Calculated properties

We ran HSE06 on r2SCAN geometries on an O atom (bonded to 2 In, 1 Ga and 1 Zn; 2.97 Å from the defect) at an O vacancy holding two H (charge 0; as one H on metal and a hydroxyl; the missing O was bonded to 3 In; nearest metals In at 2.0 Å, In at 2.1 Å, In at 2.3 Å, Zn at 3.0 Å and Zn at 3.2 Å) in InGaZnO4 in the amorphous phase (remark: such values missed their lab check; a learned potential made the glass; it may ionize in a larger cell; includes a lasting rearrangement of the glass) and found that its ¹⁷O NMR quadrupolar coupling parameter C_Q is -1.88 MHz.